Compound & Space group & Functional & Remark & Lowest zone-centre optic mode frequency (negative when imaginary) [cm-1] \\
\hline
V$_{4}$SiTe$_{8}$ & F-43m & DFT (r2SCAN) & doubtful & -432.8 \\